{"formula": "Nb2Au", "sg": "Fmmm", "xc": "DFT-PBEsol", "ΘD (elastic) [K]": 286.0}
{"formula": "In3SnBi", "sg": "P2_1/m", "xc": "DFT-r2SCAN", "theoretical band gap Eg [eV]": 0.00}